Simulation summary

Within DFT (PBEsol), the (101)[010] symmetric tilt grain boundary in C11b WSi2 (pulled along its normal at 0 K with the lateral lattice held, 24-site bicrystal 3.2 Å across at its narrowest with boundaries 12 Å apart) (remark: not checked against measurements) is found to have a change in the ideal tensile strength from the perfect crystal's (that being pulled the same way in its smallest cell) of -11.9 %. Within DFT (PBEsol), the Σ3 (111)[1-10] symmetric tilt grain boundary in fcc Rh (pulled along its normal at 0 K with the lateral lattice held, 12-site bicrystal 2.7 Å across at its narrowest with boundaries 13 Å apart) (remark: not checked against measurements; too small to tell from the scatter between runs) is found to have a change in the ideal tensile strength from the perfect crystal's (that being pulled the same way in its smallest cell) of -5.2 %.